Relaxed structures from a DFT study of anatase TiO2 with 1 Er for Ti and 1 Ta for Ti in 16 formula units; lowest arrangement found, stress-free

They can include metastable forms, forms that only their symmetry keeps from distorting, and reference structures, such as a clean host or a free molecule. Many lattices were held, and may come from another functional. Learned potentials proposed many of the starting structures, and made any amorphous part.

A crystal, started in the anatase structure (1 Er, 32 O, 1 Ta and 14 Ti atoms), loosely relaxed in PBEsol with the lattice free:
48
Lattice="7.6011 0.0005 -0.0233 0.0004 7.6011 -0.0063 -0.0288 -0.0078 9.7205" pbc="T T T"
O 0.021 1.898 0.18
O 0.065 5.697 0.244
O 3.815 1.901 0.429
O 3.786 5.702 0.395
O 7.526 3.914 1.791
O 7.524 7.48 1.798
O 3.778 0.001 1.969
O 3.778 3.802 1.964
Ti 0.022 5.696 2.28
Ti 3.75 5.7 2.327
Er 7.587 1.896 2.398
Ti 3.787 1.9 2.458
O 1.881 5.7 2.814
O 5.671 5.699 2.808
O 2.018 1.904 2.991
O 5.557 1.905 3.01
O -0.006 5.696 4.376
O 3.768 5.702 4.385
O 3.794 1.896 4.61
O 7.577 1.9 4.63
Ta 5.69 5.701 4.82
Ti 2.004 1.901 4.928
Ti 5.778 1.901 4.923
Ti 1.882 5.701 4.855
O 1.887 3.824 5.286
O 5.678 3.812 5.296
O 1.884 7.578 5.283
O 5.682 7.59 5.293
O 1.889 5.702 6.834
O 1.895 1.901 6.909
O 5.652 1.901 6.926
O 5.64 5.702 6.852
Ti 1.856 0.006 7.264
Ti 5.634 0.025 7.335
Ti 1.855 3.813 7.261
Ti 5.633 3.79 7.332
O 7.571 3.833 7.617
O 7.571 7.559 7.617
O 3.761 3.815 7.69
O 3.762 7.588 7.689
O 5.651 3.805 9.248
O 5.653 7.582 9.247
O 1.892 0.002 9.257
O 1.894 3.786 9.251
Ti -0.011 3.726 9.614
Ti -0.01 7.536 9.614
Ti 3.751 0.013 9.699
Ti 3.751 3.77 9.695

A crystal, started in the anatase structure (ErTaTi14O32), loosely relaxed in PBEsol with the lattice free:
{"group": "C2", "cell": {"a": 10.751, "b": 10.75, "c": 9.721, "beta": 90.19}, "sites": [["Er", "2a", 0, 0.7477, 0], ["O", "4c", 0.0003, 0.7486, 0.2297], ["O", "4c", 0.0004, 0.4972, 0.7031], ["O", "4c", 0.0004, 0.2487, 0.2074], ["O", "4c", 0.0012, 0.0003, 0.2973], ["O", "4c", 0.1243, 0.1252, 0.4576], ["O", "4c", 0.1245, 0.374, 0.5428], ["O", "4c", 0.1255, 0.1228, 0.0455], ["O", "4c", 0.1258, 0.3741, 0.9548], ["O", "4c", 0.1262, 0.8755, 0.5361], ["O", "4c", 0.1271, 0.6223, 0.4634], ["O", "4c", 0.1326, 0.882, 0.9388], ["O", "4c", 0.1344, 0.6151, 0.0596], ["O", "4c", 0.2478, 0.2491, 0.7032], ["O", "4c", 0.2491, 0.2474, 0.2974], ["O", "4c", 0.2496, 0.9977, 0.7759], ["O", "4c", 0.2499, 0.9981, 0.2049], ["Ta", "2a", 0, 0.2486, 0], ["Ti", "2b", 0, 0.0002, 0.5], ["Ti", "2b", 0, 0.5018, 0.5], ["Ti", "4c", 0.119, 0.8681, 0.7404], ["Ti", "4c", 0.1271, 0.3761, 0.7425], ["Ti", "4c", 0.128, 0.121, 0.2575], ["Ti", "4c", 0.1319, 0.6171, 0.2589], ["Ti", "4c", 0.2492, 0.7508, 0.4999], ["Ti", "4c", 0.2494, 0.9981, 0.993]]}

A crystal, started in the anatase structure (ErTaTi14O32), loosely relaxed in PBEsol with the lattice free:
{"group": "C2", "cell": {"a": 10.756, "b": 10.751, "c": 9.722, "beta": 90.26}, "sites": [["Er", "2b", 0, 0.0017, 0.5], ["O", "4c", 0.0001, 0.7496, 0.2063], ["O", "4c", 0.001, 0.0016, 0.7291], ["O", "4c", 0.0011, 0.5011, 0.7048], ["O", "4c", 0.0018, 0.2536, 0.797], ["O", "4c", 0.1239, 0.3792, 0.957], ["O", "4c", 0.1241, 0.376, 0.5441], ["O", "4c", 0.1248, 0.6262, 0.0443], ["O", "4c", 0.1254, 0.6252, 0.4564], ["O", "4c", 0.1265, 0.1286, 0.0363], ["O", "4c", 0.1279, 0.8768, 0.9612], ["O", "4c", 0.1326, 0.1349, 0.4382], ["O", "4c", 0.1353, 0.8685, 0.5573], ["O", "4c", 0.2464, 0.5023, 0.2054], ["O", "4c", 0.2488, 0.2505, 0.2738], ["O", "4c", 0.2494, 0.4998, 0.7977], ["O", "4c", 0.2495, 0.2508, 0.7021], ["Ta", "2a", 0, 0.753, 0], ["Ti", "2a", 0, 0.257, 0], ["Ti", "2b", 0, 0.498, 0.5], ["Ti", "4c", 0.1177, 0.1205, 0.2394], ["Ti", "4c", 0.1256, 0.3753, 0.7508], ["Ti", "4c", 0.126, 0.624, 0.2575], ["Ti", "4c", 0.1364, 0.8712, 0.7522], ["Ti", "4c", 0.2475, 0.2505, 0.4959], ["Ti", "4c", 0.2492, 0.505, 0.9983]]}

A crystal, started in the anatase structure (1 Er, 32 O, 1 Ta and 14 Ti atoms), loosely relaxed in PBEsol with the lattice free:
48
Lattice="7.5899 -0.0003 0.0115 -0.0003 7.6121 -0.0025 0.0143 -0.0031 9.72" pbc="T T T"
Ti 3.81 3.796 0.059
Ti 7.552 3.796 0.063
Ti 3.704 7.603 0.083
Ti 7.47 7.603 0.076
O 3.792 1.914 0.449
O 7.568 1.911 0.449
O 3.79 5.68 0.448
O 7.57 5.682 0.448
O 3.834 3.797 2.003
O 7.559 3.797 2.003
O 3.81 7.603 2.07
O 7.564 7.603 2.07
Ti 3.837 1.893 2.415
Ti 7.574 1.891 2.417
Ti 3.837 5.708 2.413
Ti 7.572 5.711 2.414
O 1.899 1.929 2.764
O 5.697 1.904 2.84
O 1.898 5.656 2.764
O 5.696 5.688 2.839
O 3.818 1.905 4.393
O 7.567 1.897 4.4
O 3.818 5.687 4.393
O 7.567 5.695 4.4
Ti 1.897 1.839 4.685
Ti 1.896 5.694 4.684
Ti 5.693 1.882 4.86
Ti 5.692 5.708 4.86
O 1.893 7.599 5.015
O 1.884 3.796 5.126
O 5.694 3.795 5.291
O 5.683 7.601 5.312
O 1.922 1.982 6.661
O 1.922 5.606 6.665
O 5.695 1.901 6.85
O 5.695 5.689 6.849
Ta 1.904 3.794 7.212
Ti 5.696 3.794 7.259
Er 1.895 7.6 7.281
Ti 5.687 7.6 7.328
O 3.81 3.794 7.713
O 7.588 3.794 7.713
O 3.923 7.602 7.875
O 7.457 7.603 7.863
O 1.901 3.791 9.262
O 5.698 3.794 9.281
O 1.902 7.6 9.501
O 5.686 7.597 9.483

A crystal, started in the anatase structure (1 Er, 32 O, 1 Ta and 14 Ti atoms), relaxed in PBEsol with the lattice free:
48
Lattice="7.5984 0 -0.0111 0 7.6008 -0.0037 -0.0137 -0.0045 9.7305" pbc="T T T"
Ti 0.009 7.584 -0.002
O 0.006 1.884 0.443
O 0.008 5.696 0.429
O 3.815 1.769 0.55
O 3.814 5.841 0.567
O 0 3.79 1.97
O 0.012 7.593 1.993
O 3.809 3.808 2.188
O 3.801 7.587 2.199
Ti 0.01 1.899 2.404
Ti 0.01 5.69 2.425
Ta 3.808 1.9 2.539
Ti 3.808 5.732 2.527
O 1.874 1.899 2.891
O 5.744 1.89 2.887
O 1.893 5.686 2.873
O 5.724 5.694 2.867
O 0.012 5.711 4.431
O 0.014 1.86 4.459
O 3.808 1.866 4.529
O 3.809 5.71 4.482
Ti 5.739 5.689 4.845
Ti 1.866 1.868 4.946
Ti 5.775 1.866 4.934
Ti 1.905 5.686 4.855
O 1.87 3.79 5.226
O 5.733 3.789 5.213
O 1.897 7.582 5.286
O 5.724 7.582 5.274
O 5.719 1.864 6.844
O 1.891 5.71 6.843
O 5.7 5.712 6.83
O 1.872 1.867 6.855
Ti 1.778 3.807 7.21
Ti 5.616 3.805 7.189
Ti 1.881 7.566 7.293
Ti 5.704 7.565 7.284
O 3.798 3.797 7.473
O 7.583 3.811 7.513
O -0.003 7.577 7.722
O 3.796 7.581 7.739
O 1.754 3.769 9.143
O 5.821 3.772 9.118
O 1.888 7.59 9.283
O 5.706 7.589 9.275
Er 3.788 3.817 9.678
Ti 7.584 3.794 9.669
Ti 3.796 7.571 9.698

A crystal, started in the anatase structure (1 Er, 32 O, 1 Ta and 14 Ti atoms), relaxed in r2SCAN+rVV10 with the lattice free:
48
Lattice="7.6072 0 -0.0111 0 7.6092 -0.0036 -0.0138 -0.0044 9.7072" pbc="T T T"
Ti 0.008 7.593 -0.001
O 0.005 1.886 0.438
O 0.007 5.703 0.424
O 3.818 1.772 0.545
O 3.816 5.848 0.56
O 0 3.794 1.972
O 0.013 7.602 1.994
O 3.815 3.811 2.193
O 3.807 7.597 2.198
Ti 0.011 1.903 2.398
Ti 0.011 5.697 2.419
Ta 3.814 1.903 2.532
Ti 3.814 5.741 2.519
O 1.879 1.9 2.878
O 5.749 1.891 2.875
O 1.896 5.694 2.861
O 5.731 5.703 2.855
O 0.012 5.717 4.425
O 0.014 1.861 4.452
O 3.813 1.869 4.521
O 3.813 5.715 4.475
Ti 1.908 5.692 4.843
Ti 5.746 5.695 4.833
Ti 1.869 1.869 4.932
Ti 5.783 1.867 4.921
O 1.87 3.793 5.209
O 5.74 3.792 5.197
O 1.9 7.59 5.269
O 5.731 7.591 5.258
O 1.872 1.869 6.842
O 5.728 1.866 6.831
O 1.893 5.714 6.831
O 5.706 5.717 6.818
Ti 1.784 3.81 7.193
Ti 5.627 3.808 7.174
Ti 1.882 7.573 7.276
Ti 5.71 7.573 7.267
O 3.801 3.797 7.447
O 7.592 3.812 7.494
O -0.004 7.583 7.699
O 3.8 7.59 7.716
O 1.756 3.777 9.126
O 5.825 3.78 9.104
O 1.889 7.6 9.266
O 5.711 7.599 9.258
Ti 7.591 3.798 9.643
Er 3.79 3.823 9.654
Ti 3.8 7.581 9.676

A crystal, started in the anatase structure (1 Er, 32 O, 1 Ta and 14 Ti atoms), relaxed in LDA with the lattice free:
48
Lattice="7.5373 0.0004 -0.0079 0.0004 7.5458 -0.0063 -0.0097 -0.0079 9.643" pbc="T T T"
Ti 0.009 7.53 -0.005
O 0.006 1.866 0.435
O 0.007 5.648 0.416
O 3.784 1.759 0.54
O 3.784 5.793 0.559
O 0.001 3.76 1.956
O 0.011 7.534 1.975
O 3.777 3.782 2.171
O 3.769 7.529 2.161
Ti 0.009 1.883 2.38
Ti 0.009 5.642 2.399
Ta 3.777 1.883 2.515
Ti 3.778 5.683 2.502
O 1.878 5.645 2.842
O 5.677 5.652 2.838
O 1.856 1.882 2.867
O 5.699 1.874 2.864
O 0.011 1.844 4.42
O 0.011 5.671 4.391
O 3.778 5.671 4.446
O 3.777 1.851 4.498
Ti 1.884 5.65 4.811
Ti 5.686 5.651 4.804
Ti 1.846 1.857 4.9
Ti 5.723 1.856 4.893
O 1.854 3.762 5.174
O 5.69 3.761 5.164
O 1.881 7.528 5.234
O 5.676 7.528 5.227
O 1.855 1.856 6.799
O 5.683 1.854 6.792
O 1.883 5.669 6.782
O 5.657 5.671 6.774
Ti 1.804 3.779 7.141
Ti 5.606 3.778 7.128
Ti 1.874 7.513 7.226
Ti 5.662 7.513 7.22
O 3.766 3.782 7.399
O 7.527 3.811 7.459
O 0.001 7.522 7.649
O 3.769 7.532 7.663
O 5.774 3.706 9.041
O 1.748 3.704 9.058
O 1.879 7.528 9.203
O 5.661 7.528 9.197
Ti -0.009 3.763 9.582
Er 3.761 3.786 9.587
Ti 3.769 7.512 9.616
